Simulation summary

zinc-blende GaN, Rh_{Ga} center, on 1 of 16 sublattice sites by r2SCAN+rVV10 -> cell spin magnetic moment 2 Bohr magnetons, maximum atom-resolved spin moment 1.084 Bohr magnetons
NaSr4B3N6 (space group Im-3m), B_{N}^{0} center, calculated in a cell of 28 atoms by optB88-vdW -> cell spin magnetic moment 2 Bohr magnetons, maximum atom-resolved spin moment 0.474 Bohr magnetons
Ca3NSb (space group P63/mmc), Si_{Sb} center, on 1 of 6 sublattice sites by r²SCAN (remark: doubtful) -> cell spin magnetic moment 0.111 Bohr magnetons, maximum atom-resolved spin moment 0.015 Bohr magnetons
YCuO3 (space group Pnma), v_{O}^{0} center (next to 1 Cu), calculated in a cell of 40 atoms by r2SCAN+D3(BJ) -> cell spin magnetic moment 2 Bohr magnetons, maximum atom-resolved spin moment 0.477 Bohr magnetons
Na2Te3Mo3O16 (space group C2), Li_{i}^{0} center, calculated in a cell of 24 atoms by PBEsol -> cell spin magnetic moment 1 Bohr magnetons
Ca2MnAlO5 (space group Cm), Si substituting for Al, 1 in 4 by HSE06 -> cell spin magnetic moment 17 Bohr magnetons, maximum atom-resolved spin moment 3.718 Bohr magnetons
Cu3P2O8 (space group R3), Ge_{P} center (site 2 of 2), on 1 of 4 sublattice sites by r²SCAN (remark: not the ground state; doubtful) -> cell spin magnetic moment 5 Bohr magnetons
rock-salt YN, C_{N} center, on 1 of 16 sublattice sites by SCAN+rVV10 (remark: doubtful: the moment doesn't fit the electron count, so bands are partly filled on this k-mesh) -> cell spin magnetic moment 0.778 Bohr magnetons, maximum atom-resolved spin moment 0.208 Bohr magnetons
RbSnBi (space group P63mc), Al substituting for Sn, 1 in 8 by r2SCAN+rVV10 (remark: doubtful: the moment doesn't fit the electron count, so bands are partly filled on this k-mesh) -> cell spin magnetic moment 0.778 Bohr magnetons, maximum atom-resolved spin moment 0.185 Bohr magnetons
Pb3Mn3P2TeO14 (space group P321), Ge substituting for P, 1 in 4 by r2SCAN+rVV10 (remark: not the ground state) -> cell spin magnetic moment 29 Bohr magnetons, maximum atom-resolved spin moment 4.252 Bohr magnetons
PuO2 (space group Fm-3m), P_{O} center, dopant: P, 3.12% by PBEsol -> cell spin magnetic moment 63 Bohr magnetons, maximum atom-resolved spin moment 3.650 Bohr magnetons
MgIn2GeO6 (space group R3), neutral In vacancy (site 2 of 2), 40-atom cell by r²SCAN -> cell spin magnetic moment 3 Bohr magnetons, maximum atom-resolved spin moment 0.656 Bohr magnetons